Sr3Nb3N7 (space group P4mm) was studied in the learned potential PET-MAD, at its own relaxed structure and not DFT's, where its mean atomic volume of the MLFF-optimized structure equals 16.00 Å^3/atom, its ML-potential energy of formation for structures optimised with the same potential equals -1.217 eV atom⁻¹ and its MLIP energy above competing phases (MLIP-relaxed structures) equals 13 meV atom⁻¹.